Q: What does DFT-r2SCAN give for Sc3S (space group #63)?
A: The E_f is -0.99 eV/atom.

Q: What does DFT-r2SCAN give for Pb3ZrTi2O9 (space group Cm)?
A: The E_f is -2.59 eV/atom.

Task: estimate the DFT-r2SCAN result for RbAu(SeO4)2 (space group #12).
Answer: E_f -0.79 eV/atom

Q: What does DFT-r2SCAN give for 8H-zinc sulphide?
A: The E_f is -0.98 eV/atom.
Experimentally, ZnS (F-43m) has a formation enthalpy of -205.98 kJ/mol (298 K, more stable of two crystalline forms).

Q: What does DFT-r2SCAN give for cubic perovskite cesium calcium fluoride?
A: The E_f is -3.74 eV/atom.

Task: estimate the DFT-r2SCAN result for Lu3NbO7 (space group P-1).
Answer: E_f -3.60 eV/atom

Q: What does DFT-r2SCAN give for YbZn2P2 (space group #164)?
A: The E_f is -0.86 eV/atom.

Q: What does r²SCAN+U give for CaLaMnSnO6 (space group #1)?
A: The E_f is -2.76 eV/atom.

Q: What does DFT-r2SCAN give for pyrite-type RuS2 (space group Pa-3)?
A: The E_f is -0.70 eV/atom.
In the lab, it shows a formation enthalpy of -47.7 kcal/mol (laurite).

Task: estimate the r²SCAN+U result for Bi5V2O12 (space group #5).
Answer: E_f -1.72 eV/atom

Q: What does r²SCAN+U give for eldfellite-type NaV(SO4)2?
A: The E_f is -1.93 eV/atom.

Q: What does DFT-r2SCAN give for LiSr3IrO6 (space group #15)?
A: The E_f is -2.35 eV/atom.

Q: What does r²SCAN+rVV10 give for ordered BaSe0.5S0.5 (space group #166)?
A: The E_f is -2.42 eV/atom.

Task: estimate the DFT-r2SCAN result for YbHCl (space group P4/nmm).
Answer: E_f -1.70 eV/atom

Q: What does r²SCAN+rVV10 give for NiS2F2 (space group P-1)?
A: The E_f is -1.17 eV/atom.

Q: What does DFT-r2SCAN give for GdMoO4F (space group #14)?
A: The E_f is -3.03 eV/atom.